DFT results

B1 RbCl(001) surface, d_slab = 6.7 Å | DFT (LDA) | ionization energy 6.21 eV
Mo1 S1 Se1 in C2/m, #12, sheet, 2L | HSE06@PBE | ionization energy 5.37 eV
zincblende MgSe(110) surface, d_slab = 16.8 Å | DFT (r2SCAN) | ionization energy 6.50 eV
B1 NaI(110) surface, d_slab = 6.8 Å | DFT (PBEsol) | ionization energy 5.42 eV [observed: NaI (Fm-3m): ionisation energy 7.3 eV (photoemission threshold)]
O4 Pb1 Sn3 in Amm2, #38, sheet, 2L | DFT (LDA) (remark: doubtful) | ionization energy 4.98 eV
Ge4 S1 Te3, sheet | PBE0@PBE | ionization energy 4.84 eV
Pb3 S2 Se1(10-10) surface in P-3m1, #164, d_slab = 11.0 Å | HSE03 | ionization energy 5.08 eV
3R-AgAlO2(11-20) surface, d_slab = 5.8 Å | DFT (PBE) | ionization energy 5.34 eV